DFT results

- amorphous oxide of Ga and Zn in the atomic ratio 1:2, O atom (bonded to 4 Zn; 3.38 Å from the defect) at an O vacancy holding one H (charge -1; as H on metal; the missing O was bonded to 4 Zn; nearest metals Zn at 1.8 Å, Zn at 1.8 Å, Zn at 2.0 Å, Zn at 2.2 Å and Ga at 3.1 Å): HSE06 on r2SCAN geometries (remark: such values missed their lab check; a learned potential made the glass; it may ionize in a larger cell; metals trap two of the electrons, and in HSE06 such forms are almost never as stable as charge +1) quadrupole coupling C_Q of ¹⁷O -3.37 MHz
- amorphous In-Zn oxide (In:Zn = 1:2), O atom (bonded to 4 Zn; 3.21 Å from the defect) at interstitial H (charge +1; as a hydroxyl; nearest metals Zn at 2.3 Å, Zn at 2.5 Å, Zn at 2.5 Å, In at 2.6 Å and Zn at 2.7 Å): HSE06 on r2SCAN geometries (remark: such values missed their lab check; a learned potential made the glass) quadrupole coupling C_Q of ¹⁷O 2.25 MHz
- amorphous phase of In-Ga-Zn-O with 3:2:1 cation stoichiometry, O atom (bonded to 4 In; 2.68 Å from the defect) at an O vacancy with one H 2.8 Å away (charge -1; as H on metal; the missing O was bonded to 4 In; the metals nearest to the vacant site are In at 1.7 Å, In at 2.0 Å, In at 2.2 Å, In at 2.4 Å and Ga at 3.4 Å): DFT (r2SCAN) (remark: such values missed their lab check; a learned potential made the glass; it may ionize in a larger cell; metals trap two of the electrons, and in HSE06 such forms are almost never as stable as charge +1) quadrupole coupling C_Q of ¹⁷O 2.87 MHz, field-gradient asymmetry η 0.25
- amorphous In-Zn oxide (In:Zn = 1:5), O atom (bonded to 1 In and 3 Zn; 3.97 Å from the defect) at an O vacancy holding two H (charge +2; as one H on metal and a hydroxyl; the missing O was bonded to 2 In and 2 Zn; nearest metals Zn at 1.8 Å, In at 2.4 Å, In at 2.4 Å, Zn at 2.8 Å and Zn at 3.6 Å): LAK on r2SCAN geometries (remark: such values missed their lab check; a learned potential made the glass) quadrupole coupling C_Q of ¹⁷O 1.82 MHz
- a-InGaZnO4 model prepared by cooling at 3 K/ps, O atom (bonded to 2 In and 1 Ga; 3.35 Å from the defect) at an O vacancy with one H 2.4 Å away (charge -1; as H on metal; the missing O was bonded to 2 Ga and 1 Zn; the metals nearest to the vacant site are Zn at 1.4 Å, Ga at 1.4 Å, Ga at 2.0 Å, Zn at 3.4 Å and Zn at 3.7 Å): DFT (r2SCAN) (remark: such values missed their lab check; a learned potential made the glass; it may ionize in a larger cell; metals trap two of the electrons, and in HSE06 such forms are almost never as stable as charge +1) quadrupole coupling C_Q of ¹⁷O 3.46 MHz, field-gradient asymmetry η 0.34
- amorphous phase of In-Ga-Zn-O with 4:1:1 cation stoichiometry, O atom (bonded to 3 In and 1 Zn; 3.54 Å from the defect) at interstitial H (charge -1; as H on metal; nearest metals In at 1.8 Å, In at 2.1 Å, Zn at 3.0 Å, In at 3.1 Å and In at 3.4 Å): HSE06 on r2SCAN geometries (remark: such values missed their lab check; a learned potential made the glass; usually not the lowest form at this charge) quadrupole coupling C_Q of ¹⁷O -1.34 MHz
- amorphous phase of In-Ga-Zn-O with 2:3:1 cation stoichiometry, O atom (bonded to 2 In and 1 Ga; 2.69 Å from the defect) at interstitial H (charge -1; as a hydroxyl; nearest metals Ga at 2.4 Å, Ga at 2.5 Å, In at 2.6 Å, Ga at 2.7 Å and In at 2.9 Å): HSE06 on r2SCAN geometries (remark: such values missed their lab check; a learned potential made the glass; it may ionize in a larger cell; metals trap two of the electrons, and in HSE06 such forms are almost never as stable as charge +1) quadrupole coupling C_Q of ¹⁷O 5.56 MHz
- amorphous Ga-Zn oxide (Ga:Zn = 5:1), O atom (bonded to 2 Ga and 1 Zn; 3.62 Å from the defect) at an O vacancy (charge 0; the missing O was bonded to 3 Ga; nearest metals Ga at 1.6 Å, Ga at 1.6 Å, Ga at 2.9 Å, Zn at 3.7 Å and Ga at 3.7 Å): HSE06 on r2SCAN geometries (remark: such values missed their lab check; a learned potential made the glass) quadrupole coupling C_Q of ¹⁷O 5.33 MHz
- amorphous oxide of Ga and Zn in the atomic ratio 1:5, O atom (bonded to 4 Zn; 2.59 Å from the defect) at an O vacancy holding two H (charge 0; as two H on metals; the missing O was bonded to 4 Zn; nearest metals Zn at 1.6 Å, Zn at 2.1 Å, Zn at 2.1 Å, Zn at 2.7 Å and Zn at 3.5 Å): LAK on r2SCAN geometries (remark: such values missed their lab check; a learned potential made the glass; includes a lasting rearrangement of the glass) quadrupole coupling C_Q of ¹⁷O -1.68 MHz
- amorphous oxide of Ga and Zn in the atomic ratio 2:1, O atom (bonded to 1 Ga and 3 Zn; 2.84 Å from the defect) at an O vacancy with one H 3.5 Å away (charge -1; as H on metal; the missing O was bonded to 2 Ga and 1 Zn; the metals nearest to the vacant site are Ga at 1.3 Å, Ga at 1.8 Å, Zn at 2.1 Å, Ga at 3.2 Å and Ga at 3.5 Å): LAK on r2SCAN geometries (remark: such values missed their lab check; a learned potential made the glass; metals trap two of the electrons) quadrupole coupling C_Q of ¹⁷O 1.95 MHz
- amorphous phase of In-Ga-Zn-O with 10:1:1 cation stoichiometry, O atom (bonded to 3 In; 3.34 Å from the defect) at interstitial H (charge +1; as a hydroxyl; nearest metals In at 2.6 Å, Ga at 2.7 Å, In at 2.7 Å, In at 3.3 Å and In at 3.4 Å): HSE06 on r2SCAN geometries (remark: such values missed their lab check; a learned potential made the glass; includes a lasting rearrangement of the glass) quadrupole coupling C_Q of ¹⁷O 4.32 MHz
- amorphous phase of In-Ga-Zn-O with 1:4:1 cation stoichiometry, O atom (bonded to 3 Ga at 1.87 to 1.90 Å), pristine, quenched model 8: LAK on r2SCAN geometries (remark: such values missed their lab check; a learned potential made the glass) quadrupole coupling C_Q of ¹⁷O 6.16 MHz
- amorphous oxide of In and Ga in the atomic ratio 1:1, O atom (neighbours Ga at 1.88 Å (which has 4 O), In at 2.09 Å (6 O), In at 2.21 Å (4 O); 2.35 Å from the defect) at an O vacancy with one H 2.1 Å away (charge -1; as H on metal; the missing O was bonded to 1 In and 2 Ga; the metals nearest to the vacant site are Ga at 1.4 Å, In at 1.7 Å, Ga at 2.5 Å, Ga at 3.4 Å and Ga at 3.4 Å): DFT (r2SCAN) (remark: such values missed their lab check; a learned potential made the glass; the structure isn't a minimum in HSE06; metals trap two of the electrons, and in HSE06 such forms are almost never as stable as charge +1) quadrupole coupling C_Q of ¹⁷O 3.00 MHz, field-gradient asymmetry η 0.03
- amorphous oxide of In and Ga in the atomic ratio 1:2, O atom (bonded to 3 In and 1 Ga at 2.10 to 2.28 Å), pristine, quenched model 4: LAK on r2SCAN geometries (remark: such values missed their lab check; a learned potential made the glass) quadrupole coupling C_Q of ¹⁷O 3.46 MHz
- amorphous phase of In-Ga-Zn-O with 1:2:1 cation stoichiometry, O atom (bonded to 3 In and 1 Ga at 1.89 to 2.49 Å), pristine, quenched model 7: LAK on r2SCAN geometries (remark: such values missed their lab check; a learned potential made the glass) quadrupole coupling C_Q of ¹⁷O -1.54 MHz
- amorphous oxide of In and Ga in the atomic ratio 1:5, O atom (bonded to 3 Ga; 3.03 Å from the defect) at an O vacancy holding one H (charge +1; as H on metal; the missing O was bonded to 4 Ga; nearest metals Ga at 1.9 Å, Ga at 2.2 Å, Ga at 2.3 Å, Ga at 2.5 Å and Ga at 3.3 Å): DFT (r2SCAN) (remark: such values missed their lab check; a learned potential made the glass) quadrupole coupling C_Q of ¹⁷O 4.95 MHz, field-gradient asymmetry η 0.88